Simulation summary

With ωB97M-V//r2SCAN+rVV10, we obtain for the reaction Zr(OCH3)2* + F* + CH3OH(g) → Zr(OCH3)3* + HF(g) at the added Zr atom (originally bonded to 6 F) on β-ZrF4(100) with one additional formula unit of ZrF4 (1.54 nm^2 surface supercell) (remark: not checked against measurements) a reaction energy for uptake of the ligand of 0.09 eV.